Simulation summary

clean (010) face of orthorhombic NiSi (Pnma, shortest axis b), surface Ni atom (bonded to 4 Si, and to Se of the adsorbate; 0.1 Å above the adsorbate-free surface's top heavy atom) beside reacted H2Se (split into Se (on Ni and Si) and 2 × H (on Si)), adsorption density 0.89 nm⁻² by r2SCAN+rVV10 (remark: the thin slab distorts; the surface is metastable, as it has a lower form; other products may be lower) -> minimum bond distance r$_{min}$(Ni–Si) 2.25 Å, max. Ni-Si bond distance 2.39 Å, Ni–Se bond length to the adsorbate 2.45 Å